Q: What does r²SCAN give for argon trapped by the silicon vacancy in cubic RuSi (ruthenium monosilicide) (space group No. 221) (remark: not checked against measurements; the small cell strains the interstitial, raising its energy)?
A: The log10 of the vacancies per host atom needed to trap half of the Ar (100 °C) is -83.7, the log10 of the vacancies per host atom needed to trap half of the Ar (400 °C) is -45.9 and the log10 of the vacancies per host atom needed to trap half of the Ar (800 °C) is -28.4.